Computed values

RPBE//rev-vdW-DF2 run on *SiBr4 → *SiBr3 + *Br over Mo(111) (remark: it probably has a faster way to split; no saddle, as the path falls straight to the products; a reactant or product has no intact minimum; further bonds break past the saddle) finished: energy of the highest point on the proposed path relative to the gas-phase reactant = -2.26 eV